DFT results

HSE06+D3 gives gamma-GaSe (+0.8% uniaxial deformation along [11$\bar{2}$0]) an average transverse strain of -0.094 %.

SevenNet-l3i5 (machine-learned potential) gives SrYAlGa$_3$ in R3m, rhombohedral a G$_H$ of 20.45 GPa, a VRH Young's modulus of 55.16 GPa, a highest Γ-point phonon frequency of the simulation cell of 238.6 cm-1, a mixing energy relative to SrYAl$_4$ and SrYGa$_4$ in the F$\bar{4}$3m structure of -14.44 meV per atom, a Hill-averaged Poisson ratio of 0.348 and a longitudinal wave velocity of the polycrystalline aggregate of 4.075 km/s.

WC predicts that Au2PdCuIn2 in P-4m2 has a density of states N(E) averaged over approximately E$_F$ ± 0.2 eV of 0.361 states/eV per atom.

HSE06 gives MgFe$_2$O$_3$ in C2/m, monoclinic (under 3 GPa) (remark: not the ground state; doubtful) a volume of 10 Å³ per atom.

r²SCAN+D3(BJ) gives cubic SrCl$_2$ (remark: without LO-TO splitting) an ω$_{max}$(Γ) of 188 cm-1.

r²SCAN+rVV10 gives K$_2$Cd$_2$OSe$_2$ in C2/m, monoclinic ((010) in-plane biaxial strain of +1.5%) a volume of 25 Å³ per atom.

PET-MAD-S 1.6 (machine-learned potential) gives Au3CuAg2 in C2/m (+3% uniaxial strain along [010]) a minimum optical phonon frequency ω$_{min}$ at the Γ point (imaginary modes negative) of 57.72 cm-1.

PET-OMat-S+D3(BJ) (machine-learned potential) gives ZrSn$_2$S$_3$Se$_3$ in P3m1, trigonal ((0001) in-plane biaxial strain of -1%) an E(ε) − E(0) of 2.157 meV per atom and an average in-plane stress (σ$_{xx}$ + σ$_{yy}$)/2 (tensile > 0) of -1.487 GPa.